DFT results

intermetallic MgCu3Zn2 (P63/mmc) was studied in WC (remark: doubtful: it includes the strain energy of another functional's geometry), where its E_form equals -0.09 eV atom⁻¹. A (11-20) thin film of LaIrAs2 (lanthanum iridium arsenide) (slab thickness of about 10 Å, indexed in the ordered cell, La atoms nearest the surface replaced with Y) was studied in BLYP, where its DOS near EF (about ±0.2 eV) equals 0.550 states/eV per atom. A (010)-oriented surface of Ta2SnO6 (tantalum tin oxide) (C2/m) (7.7-Å-thick slab) was studied in DFT (PBEsol), where its conduction band minimum below the vacuum level equals 3.13 eV. Within PET-OMat-S (machine-learned potential), Hf3NbN4 (hafnium niobium nitride) (C2/c) is found to have a volume per atom of 11.5 Å³/atom. Se on the Te site (Se_Te) in La4SbAs2Te (P2/m) (on 1 of 4 sublattice sites) was studied in DFT (PBEsol), where its substitution energy E_sub equals -0.67 eV. Within HISS, a sheet of BiSbTe3 (Pmn21) (2 layers) is found to have a theoretical band gap of 1.19 eV. Ge3Bi10Se2Te21 (Cm) (middle pair) was studied in GW (G₀W₀@PBEsol), where its theoretical largest gap near EF equals 0.726 eV and its theoretical energy gap between occupied and unoccupied states equals 0.726 eV. Cu on the Co site (Cu_Co) in intermetallic CoNi3Al4 (Pmmm) (on 1 of 4 sublattice sites) was studied in DFT (PBEsol), where its DOS near EF (about ±0.4 eV) equals 0.488 states/eV per atom. Within HSE06 hybrid DFT, intermetallic ZrNb4Mn5 (P4/mmm) is found to have a DOS near EF (about ±0.2 eV) of 0.237 states/eV per atom. MgAg2SnTe2Se2 (Fmm2) was studied in r2SCAN meta-GGA, where its volume per atom equals 30.3 Å³/atom. Within HSE12s, Pb substituting for P (site 1 of 5) in BeP2 (C2/c) (1 in 16) is found to have a theoretical largest gap near EF of 0.382 eV and a theoretical energy gap between occupied and unoccupied states of 0.000 eV. Zr8N2O (010) (C2/m) (3.8-Å-thick slab) was studied in r2SCAN+rVV10, where its surface energy γ equals 2.33 J/m². A (100)-oriented surface of CoSe2 (cobalt diselenide) (C2/m) (8.8-Å-thick slab) was studied in PBEsol+DMFT, where its maximum long-time d-shell magnetic moment in the paramagnetic phase equals 0.437 Bohr magnetons, its largest equal-time local magnetic moment of any d shell equals 1.440 Bohr magnetons and its mass enhancement m*/m equals 1.735. intermetallic Ta3MnRu2 (110) (P4/mmm) (6.4-Å-thick slab) was studied in HSE06 hybrid DFT, where its E_vac − EF equals 4.74 eV. intermetallic SrLa4Pt4 (100) (I4/m) (19.1-Å-thick slab) was studied in BEEF-vdW, where its DOS near EF (about ±0.2 eV) equals 0.674 states/eV per atom. Within r2SCAN meta-GGA, the (110) surface of PaO2 (Fm-3m) (5.7 Å film) is found to have a theoretical band gap of 0.00 eV. Within DFT-LDA, Ti2IrSi2 (titanium iridium silicide) (P4/mbm) (remark: doubtful: it includes the strain energy of another functional's geometry) is found to have an E_form of -0.95 eV atom⁻¹. Tl2HfBr2I4 (C2/m) was studied in r2SCAN meta-GGA, where its volume per atom equals 38.4 Å³/atom. Within PET-OMat-S (machine-learned potential), intermetallic V5Mo2 (C2/m) is found to have a bulk modulus K of 194 GPa. Within PET-MAD-S 1.6 (machine-learned potential), ordered Cd0.625Zn0.375S0.375Se0.625 (P3m1) is found to have an E_form of -0.78 eV atom⁻¹. Within HSE06 hybrid DFT, the (001) surface of CrNiP (Pnma) (10.0 Å film) (remark: not the ground state; doubtful: it includes the strain energy of another functional's geometry) is found to have a surface energy γ of 1.76 J/m². Within SevenNet-l3i5 (machine-learned potential), the (100) surface of HfNb4N5 (I4/m) (7.0 Å film) is found to have a surface energy γ of 1.33 J/m². The (001) surface of CsAgTeS3 (P21/c) (12.2 Å film) was studied in DFT (PBEsol), where its mean nearest-neighbour (NN) spacing equals 2.566 angstrom, its slab thickness between the outermost nuclei equals 13.10 angstrom and its shortest interatomic contact equals 2.311 angstrom. A sheet of RaGa2Br6 (R3) (4 layers) was studied in r2SCAN+D3(BJ) (remark: doubtful), where its ionisation energy equals 7.02 eV.